r2SCAN+rVV10 run on rutile HfO2 in P42/mnm finished: energy of formation = -3.8 eV/atom; vs observed: HfO2 (phase not stated): formation enthalpy = -271.5 kcal/mol (298 K)
r2SCAN run on Ta3Co4Zn in R-3m finished: energy of formation = -0.2 eV/atom
r2SCAN run on Zr₁₂O₂₃ in P1 finished: energy of formation = -3.7 eV/atom
r2SCAN+rVV10 run on Ra₂CdO₃ in C2/c finished: energy of formation = -2.2 eV/atom